Simulation summary

ordered Bi2Te1.5Se1.5 (space group R3m) | r²SCAN with spin-orbit coupling | r2SCAN overall share of conduction-band-edge spins along a single axis: 50 % | valley splitting Δv of the valence band edge at the r²SCAN level: 0.000 meV